DFT results

ZnAl₂O₄(100)/tetragonal HfO₂(001) was studied in r²SCAN+rVV10 with HSE06 band edges, where its valence-band offset (ZnAl₂O₄ minus HfO₂) equals -0.20 eV and its conduction-band offset (ZnAl₂O₄ minus HfO₂) equals -0.46 eV. Within r²SCAN+rVV10, CdZnTe₂(001) [zincblende (100)]/InAs(100), coincidence cell 3 (remark: not checked against measurements) is found to have a valence-band offset (CdZnTe₂ minus InAs) of 0.20 eV and a conduction-band offset (CdZnTe₂ minus InAs) of 1.29 eV. F-43m YNiSb(110) on F-43m HfPdSn(110) was studied in r²SCAN+rVV10 with HSE06 band edges, where its valence-band offset (YNiSb minus HfPdSn) equals -0.08 eV and its conduction-band offset (YNiSb minus HfPdSn) equals -0.26 eV. Within r²SCAN+rVV10 with HSE06 band edges, K₂O(111)/InSbS₃(001) is found to have a valence-band offset (K₂O minus InSbS₃) of 1.61 eV and a conduction-band offset (K₂O minus InSbS₃) of 2.67 eV. Within r²SCAN+rVV10 with HSE06 band edges, CaAl₄O₇(100)/SrAgP(10-12) is found to have a valence-band offset (CaAl₄O₇ minus SrAgP) of -4.53 eV and a conduction-band offset (CaAl₄O₇ minus SrAgP) of 0.40 eV. Within hybrid DFT (HSE06), PbTe(100)/Ge(100) (remark: this method missed its lab check) is found to have a valence-band offset (PbTe minus Ge) of -0.83 eV and a conduction-band offset (PbTe minus Ge) of -1.17 eV. Experimentally, the interface of Ge with PbTe has a valence band offset of 0.35 eV (Ge's edge is the higher, (100) face, amorphous Ge on PbTe(100), staggered gaps, photoemission). Within r²SCAN+rVV10 with dielectric-dependent hybrid r²SCAN band edges, MgGeP₂(110)/AgGaSe₂(110) (remark: not checked against measurements) is found to have a valence-band offset (MgGeP₂ minus AgGaSe₂) of -0.13 eV and a conduction-band offset (MgGeP₂ minus AgGaSe₂) of 0.53 eV. BAsO₄(100)/CaCN₂(01-12) was studied in r²SCAN+rVV10 with HSE06 band edges, where its valence-band offset (BAsO₄ minus CaCN₂) equals -4.12 eV and its conduction-band offset (BAsO₄ minus CaCN₂) equals -2.23 eV. Ba₂ZrO₄(110)/CdZnTe₂(100) [zincblende (110)] was studied in r²SCAN+rVV10 with HSE06 band edges, where its valence-band offset (Ba₂ZrO₄ minus CdZnTe₂) equals -1.91 eV and its conduction-band offset (Ba₂ZrO₄ minus CdZnTe₂) equals 1.17 eV. P-4m2 AlInAs2(100) [zincblende (110)] on I-42d CuGaSe2(101) was studied in r²SCAN+rVV10 with HSE06 band edges, where its valence-band offset (AlInAs₂ minus CuGaSe₂) equals -0.02 eV and its conduction-band offset (AlInAs₂ minus CuGaSe₂) equals 0.01 eV. CeO₂(111)/YCuS₂(001) was studied in r²SCAN+rVV10 with HSE06 band edges, where its valence-band offset (CeO₂ minus YCuS₂) equals -0.95 eV and its conduction-band offset (CeO₂ minus YCuS₂) equals -0.13 eV. Within r²SCAN+rVV10, BeTe(110)/AlGaAs₂(112) [zincblende (110)], coincidence cell 2 (remark: not checked against measurements) is found to have a valence-band offset (BeTe minus AlGaAs₂) of 0.04 eV and a conduction-band offset (BeTe minus AlGaAs₂) of 0.70 eV.